Relaxed structures from a DFT study of CH3C(CH2)N adsorbed on Si-terminated CoSi2(111) precovered with 5.4 N per nm²

They can include metastable forms and reference structures, such as a clean host or a free molecule. Learned potentials proposed many of the starting structures, and made any amorphous part.

A slab (C3Co36H5N7Si72), relaxed in rev-vdW-DF2 with the first 54 atoms held:
123
Lattice="11.3475 0 0 -5.6737 9.8272 0 0 0 27.5" pbc="T T F"
Si 0 2.184 6
Si 3.783 2.184 6
Si 7.565 2.184 6
Si -1.891 5.46 6
Si 1.891 5.46 6
Si 5.674 5.46 6
Si -3.782 8.735 6
Si 0 8.735 6
Si 3.783 8.735 6
Co 1.891 1.092 6.772
Co 5.674 1.092 6.772
Co 9.456 1.092 6.772
Co 0 4.368 6.772
Co 3.783 4.368 6.772
Co 7.565 4.368 6.772
Co -1.891 7.643 6.772
Co 1.891 7.643 6.772
Co 5.674 7.643 6.772
Si 0 0 7.544
Si 3.783 0 7.544
Si 7.565 0 7.544
Si -1.891 3.276 7.544
Si 1.891 3.276 7.544
Si 5.674 3.276 7.544
Si -3.783 6.552 7.544
Si 0 6.552 7.544
Si 3.783 6.552 7.544
Si 1.891 1.092 9.088
Si 5.674 1.092 9.088
Si 9.456 1.092 9.088
Si 0 4.368 9.088
Si 3.783 4.368 9.088
Si 7.565 4.368 9.088
Si -1.891 7.643 9.088
Si 1.891 7.643 9.088
Si 5.674 7.643 9.088
Co 0 0 9.861
Co 3.783 0 9.861
Co 7.565 0 9.861
Co -1.891 3.276 9.861
Co 1.891 3.276 9.861
Co 5.674 3.276 9.861
Co -3.783 6.552 9.861
Co 0 6.552 9.861
Co 3.783 6.552 9.861
Si 0 2.184 10.633
Si 3.783 2.184 10.633
Si 7.565 2.184 10.633
Si -1.891 5.46 10.633
Si 1.891 5.46 10.633
Si 5.674 5.46 10.633
Si -3.782 8.735 10.633
Si 0 8.735 10.633
Si 3.783 8.735 10.633
Si 3.81 0.036 12.199
Si -1.873 3.266 12.158
Si 1.895 3.268 12.194
Si 5.698 3.257 12.172
Si 3.793 6.519 12.178
Si -3.754 6.567 12.17
Si 0.023 6.579 12.173
Si 1.925 9.801 12.163
Si 5.676 9.785 12.161
Co 0.002 2.129 12.946
Co 5.703 5.436 12.933
Co -1.852 5.475 12.909
Co 3.797 2.224 12.991
Co 7.583 2.163 12.965
Co 1.873 5.459 12.962
Co 3.798 8.69 13.033
Co -3.768 8.768 12.952
Co 0.041 8.766 12.961
Si 9.466 1.087 13.649
Si 5.668 1.119 13.732
Si 0.003 4.317 13.716
Si 3.775 4.417 13.741
Si 7.611 4.394 13.663
Si 5.75 7.612 13.716
Si -1.86 7.697 13.686
Si 1.911 1.114 13.759
Si 1.833 7.611 13.783
Si -1.829 5.55 15.13
Si 7.661 2.276 15.173
Si 5.832 5.432 15.187
Si 3.758 8.305 15.215
Si -0.06 2.156 15.252
Si 3.809 2.28 15.31
Si 1.701 5.457 15.281
Si -3.778 8.775 15.262
Si 0.09 8.801 15.298
Co -1.823 7.736 15.973
Co 1.836 1.118 16.112
Co 5.706 1.188 16.052
Co -0.117 4.236 16.053
Co 7.726 4.396 16.051
Co 3.735 4.635 16.088
Co 5.817 7.516 16.058
Co 1.791 7.549 16.207
N 3.911 6.713 16.309
N 7.603 1.145 16.534
Co 9.412 2.373 16.545
Si 3.799 0.079 16.618
Si 1.928 3.31 16.617
Si -3.582 6.574 16.639
Si 5.746 3.384 16.686
Si -0.13 6.529 16.887
Si 2.976 9.743 17.055
Si 0.214 0.009 17.321
N 10.062 0.85 17.435
Si -1.94 4.277 17.602
N 4.707 4.289 17.777
N -0.502 5.167 17.887
N 5.541 8.238 17.893
Si 3.984 7.426 17.974
N 2.547 8.394 17.984
C 4.81 4.929 18.895
H 2.804 5.654 19.04
C 3.839 6.006 19.214
H 6.578 3.851 19.513
C 5.927 4.663 19.858
H 6.527 5.582 19.979
H 3.93 6.369 20.247
H 5.519 4.417 20.85

A slab (C3Co36H5N7Si72), relaxed in rev-vdW-DF2 with the first 54 atoms held:
123
Lattice="11.3475 0 0 -5.6737 9.8272 0 0 0 27.5" pbc="T T F"
Si 0 2.184 6
Si 3.783 2.184 6
Si 7.565 2.184 6
Si -1.891 5.46 6
Si 1.891 5.46 6
Si 5.674 5.46 6
Si -3.782 8.735 6
Si 0 8.735 6
Si 3.783 8.735 6
Co 1.891 1.092 6.772
Co 5.674 1.092 6.772
Co 9.456 1.092 6.772
Co 0 4.368 6.772
Co 3.783 4.368 6.772
Co 7.565 4.368 6.772
Co -1.891 7.643 6.772
Co 1.891 7.643 6.772
Co 5.674 7.643 6.772
Si 0 0 7.544
Si 3.783 0 7.544
Si 7.565 0 7.544
Si -1.891 3.276 7.544
Si 1.891 3.276 7.544
Si 5.674 3.276 7.544
Si -3.783 6.552 7.544
Si 0 6.552 7.544
Si 3.783 6.552 7.544
Si 1.891 1.092 9.088
Si 5.674 1.092 9.088
Si 9.456 1.092 9.088
Si 0 4.368 9.088
Si 3.783 4.368 9.088
Si 7.565 4.368 9.088
Si -1.891 7.643 9.088
Si 1.891 7.643 9.088
Si 5.674 7.643 9.088
Co 0 0 9.861
Co 3.783 0 9.861
Co 7.565 0 9.861
Co -1.891 3.276 9.861
Co 1.891 3.276 9.861
Co 5.674 3.276 9.861
Co -3.783 6.552 9.861
Co 0 6.552 9.861
Co 3.783 6.552 9.861
Si 0 2.184 10.633
Si 3.783 2.184 10.633
Si 7.565 2.184 10.633
Si -1.891 5.46 10.633
Si 1.891 5.46 10.633
Si 5.674 5.46 10.633
Si -3.782 8.735 10.633
Si 0 8.735 10.633
Si 3.783 8.735 10.633
Si 5.672 9.807 12.142
Si 3.838 0.025 12.188
Si 7.541 0.032 12.153
Si 1.899 3.249 12.206
Si -1.888 3.269 12.18
Si 5.721 3.267 12.197
Si -3.769 6.532 12.181
Si 0.022 6.542 12.191
Si 3.786 6.48 12.18
Co 3.722 8.695 12.834
Co -1.869 5.456 12.947
Co -3.742 8.764 12.889
Co -0.014 2.127 12.973
Co 3.833 2.196 12.978
Co 1.885 5.43 12.986
Co 5.689 5.427 13.038
Co 0.036 8.734 12.957
Co 7.595 2.186 13.079
Si 5.681 7.659 13.55
Si 9.466 1.042 13.687
Si 1.927 1.111 13.726
Si -1.871 7.67 13.705
Si 5.691 1.084 13.766
Si 0.001 4.321 13.766
Si 3.778 4.365 13.791
Si 7.6 4.4 13.78
Si 1.874 7.589 13.787
Si 3.744 8.719 15.016
Si -1.887 5.54 15.199
Si -3.756 8.773 15.154
Si -0.059 2.151 15.293
Si 3.856 2.194 15.3
Si 7.735 2.254 15.337
Si 1.777 5.454 15.321
Si 0.046 8.709 15.272
Si 5.772 5.495 15.353
Co 5.65 7.807 15.742
Co 1.9 1.08 16.05
Co -1.898 7.709 16.016
Co 5.8 1.063 16.083
Co -0.082 4.253 16.097
Co 1.851 7.589 16.139
Co 3.713 4.398 16.163
Co 7.671 4.465 16.219
N 4.484 6.235 16.353
Si 3.815 0.052 16.638
Si 1.898 3.213 16.613
N 7.699 1.063 16.718
Co 9.484 2.312 16.734
Si 5.762 3.244 16.723
Si -0.088 6.555 16.867
Si -3.861 6.847 16.916
Si 3.142 9.652 17.147
Si -5.322 9.703 17.175
N 10.225 0.709 17.584
Si -1.9 4.321 17.65
N 6.013 7.927 17.732
Si 4.337 7.125 17.843
N 2.918 8.12 17.832
N 4.67 3.97 17.885
N -0.461 5.218 17.902
C 4.856 4.656 18.969
H 2.96 5.643 19.057
C 4.031 5.849 19.239
H 6.561 3.473 19.577
C 5.978 4.339 19.911
H 6.647 5.214 19.994
H 4.161 6.261 20.248
H 5.576 4.149 20.918
